1. ScBr3 (space group Pm-3m): PBEsol (remark: doubtful) electron effective mass 0.65 m_e
2. beta-SiC, +2% uniaxial strain along [110], other dimensions held: WC (remark: doubtful: the result may have an error that comes from the set-up or the analysis) electron effective mass 0.30 m_e [experimental value: unstrained SiC (zincblende, F-43m): electron mass 0.31 m_e]
3. MgGeO2 (space group R-3m): LDA (VWN) electron effective mass 0.52 m_e
4. TiSi2C3 (space group I-4m2, no. 119): GLLB-SC (remark: doubtful) electron effective mass 1.90 m_e
5. Mg2BaP2 (space group P-3m1, no. 164): mBJ electron effective mass 0.46 m_e
6. α-quartz SiO2 (space group P3221): PBEsol electron effective mass 0.50 m_e [experimental value: SiO2 (amorphous): electron mass 0.5 m_e (film, tunnelling effective mass, thermally grown thin oxide, Fowler-Nordheim tunnelling)]
7. ordered In0.5Al0.5P0.5As0.5 (space group Pmm2, no. 25), -0.5% biaxial strain in the (001) plane: r2SCAN+D4 electron effective mass 0.30 m_e
8. AlGa2As3 (space group I-4m2, no. 119), +2.25% uniaxial strain along [100], other dimensions held: PBEsol electron effective mass 0.04 m_e
9. Zn2CaP2 (space group P-3m1, no. 164): PBEsol electron effective mass 0.32 m_e
10. KLaTe2 (space group R-3m): LDA electron effective mass 0.54 m_e
11. antifluorite Li2Se, at 1.5 GPa: PW91 electron effective mass 0.37 m_e
12. GaB3P4 (space group P-43m, no. 215): PBEsol (remark: doubtful: the gap is so narrow that the bands may be inverted) electron effective mass 0.22 m_e